Sr4As2O (space group I4/mmm), Sr self-interstitial (Sr_i), defect formation energy minimized over growth conditions | r2SCAN+rVV10 with HSE06 band edges (remark: further charges may be stable) | formation energy with Fermi level at valence band top (charge +1): 0.43 eV
strontium zinc tungstate (space group P21/c), Nb substituting for W (Nb_W), defect formation energy minimized over growth conditions | r2SCAN with HSE06 band edges (remark: further charges may be stable; The perfect crystal gains by a distortion that a defect or a carrier set off in another calculation, so it is probably unstable at 0 K, and these numbers are for the undistorted form) | formation energy with Fermi level at valence band top (charge -1): 2.28 eV
9R perovskite barium metasilicate, Si self-interstitial (Si_i), defect formation energy minimized over growth conditions | r2SCAN with HSE06 band edges (remark: further charges may be stable) | formation energy with Fermi level at valence band top (charge +3): -4.01 eV | formation energy with Fermi level at valence band top (charge +2): -2.47 eV | formation energy with Fermi level at valence band top (charge +1): 1.55 eV
rock-salt strontia (space group Fm-3m), Fe substituting for Sr (Fe_Sr), defect formation energy minimized over growth conditions | r2SCAN with HSE06 band edges | formation energy with Fermi level at valence band top (charge +3): -2.11 eV | formation energy with Fermi level at valence band top (charge +2): -1.96 eV | formation energy with Fermi level at valence band top (charge +1): -0.74 eV
tungsten dinitride (space group Fd-3m), N-on-W antisite defect (N_W), chemical potentials set by the host's decomposition products | r2SCAN with HSE06 band edges (remark: further charges may be stable; From another starting structure this defect rearranged the whole cell, so a lower form exists, its energies are upper limits, and its levels may be wrong) | formation energy with Fermi level at valence band top (charge +3): 2.59 eV | formation energy with Fermi level at valence band top (charge +2): 3.77 eV
brookite TiO2 (space group Pbca), C on O's site, site 8c at 0.18 0.51 0.35, in the growth that favours it most | r2SCAN with HSE06 band edges (remark: further charges may be stable) | formation energy with Fermi level at valence band top (charge +2): -1.77 eV
Hf3O3N2 (space group Cmcm), C substituting for O (C_O), 4c position, (x, y, z) = (0, 0.75, 0.25), growth chemical potentials minimizing the defect's E_form | r2SCAN with HSE06 band edges (remark: further charges may be stable) | formation energy with Fermi level at valence band top (charge +4): -2.66 eV | formation energy with Fermi level at valence band top (charge +3): -0.73 eV | formation energy with Fermi level at valence band top (charge +2): 0.43 eV | formation energy with Fermi level at valence band top (charge +1): 2.20 eV | formation energy with Fermi level at valence band top (charge 0): 4.43 eV | formation energy with Fermi level at valence band top (charge -1): 5.72 eV
Ba2InGaO5 (space group Imma), La substituting for Ba (La_Ba), defect formation energy minimized over growth conditions | r2SCAN with HSE06 band edges (remark: further charges may be stable) | formation energy with Fermi level at valence band top (charge +1): -1.70 eV | formation energy with Fermi level at valence band top (charge 0): 1.19 eV
Li8N2Te (space group I41md), interstitial N, in the growth that favours it most | r2SCAN with HSE06 band edges | formation energy with Fermi level at valence band top (charge +1): 0.46 eV
vanadyl trifluoride (space group P21/c), F self-interstitial (F_i), chemical potentials set by the host's decomposition products | r2SCAN+rVV10 with HSE06 band edges | formation energy with Fermi level at valence band top (charge +1): 0.67 eV
ilmenite-type LiNbO3 (space group R-3), Li on Nb's site, in the growth that favours it most | r2SCAN with HSE06 band edges (remark: further charges may be stable) | formation energy with Fermi level at valence band top (charge +4): 0.53 eV | formation energy with Fermi level at valence band top (charge +3): 1.21 eV | formation energy with Fermi level at valence band top (charge +2): 2.44 eV | formation energy with Fermi level at valence band top (charge +1): 3.86 eV | formation energy with Fermi level at valence band top (charge 0): 6.09 eV | formation energy with Fermi level at valence band top (charge -1): 8.19 eV
Ba2ZnSi2O7 (space group C2/c), La substituting for Ba (La_Ba), defect formation energy minimized over growth conditions | r2SCAN with HSE06 band edges (remark: further charges may be stable) | formation energy with Fermi level at valence band top (charge +1): -2.96 eV
Al11O15N (space group P1), N-on-Al antisite defect (N_Al), at (0.52, 0.24, 0.86) on Wyckoff site 1a, growth optimized to form this defect | r2SCAN with HSE06 band edges | formation energy with Fermi level at valence band top (charge +2): 5.92 eV
In6MoO12 (space group R-3), Nb substituting for Mo (Nb_Mo), defect formation energy minimized over growth conditions | r2SCAN with HSE06 band edges | formation energy with Fermi level at valence band top (charge -1): 2.61 eV
hexagonal BaTiO3 (space group P63/mmc), interstitial Ba, in the growth that favours it most | r2SCAN with HSE06 band edges (remark: The perfect crystal gains by a distortion that a defect or a carrier set off in another calculation, so it is probably unstable at 0 K, and these numbers are for the undistorted form) | formation energy with Fermi level at valence band top (charge +2): 0.58 eV | formation energy with Fermi level at valence band top (charge +1): 3.62 eV
Wadsley–Roth Nb9O21(PO4) (space group I-4), Mn substituting for Nb (Mn_Nb), Wyckoff site 8g, x = 0.11, y = 0.22, z = -0.01, growth conditions minimizing the defect's E_form | r2SCAN with HSE06 band edges (remark: further charges may be stable; By its imaginary polar vibration the perfect crystal would distort at 0 K, and these numbers are for the undistorted form) | formation energy with Fermi level at valence band top (charge +2): 0.67 eV | formation energy with Fermi level at valence band top (charge +1): 1.59 eV | formation energy with Fermi level at valence band top (charge 0): 2.55 eV | formation energy with Fermi level at valence band top (charge -1): 3.40 eV | formation energy with Fermi level at valence band top (charge -2): 5.88 eV